a single Ru adatom on W(110) with Sb in a quarter of its top layer | r2SCAN+rVV10 (remark: the added element's arrangement is assumed) | distance to the nearest W atom (at the easiest hop's saddle) 2.23 Å | height above the clean surface's outermost atom (at the easiest hop's saddle) 0.84 Å | Bader charge (at the easiest hop's saddle) -0.42 e | magnitude of its Hirshfeld spin moment (at the easiest hop's saddle) 0.00 μB
one Cu atom adsorbed on bare β-Mo2N-type tetragonal W2N(001) | rev-vdW-DF2 (remark: the surface is metastable, as it has a lower form) | distance to the nearest W atom (at the easiest hop's saddle) 2.43 Å | height above the clean surface's outermost atom (at the easiest hop's saddle) 2.07 Å | Bader charge (at the easiest hop's saddle) -0.18 e | magnitude of its Hirshfeld spin moment (at the easiest hop's saddle) 0.00 μB